Sc4SeTe2 (space group R-3m) was studied in PET-OMat-S (machine-learned potential), where its volume equals 24.6 A^3/atom.
Within PBEsol, Mn3CoNi4 (space group P4/mmm, #123) ((001)-plane biaxial strain: -3%) is found to have an out-of-plane strain normal to (001) of 2.998 %.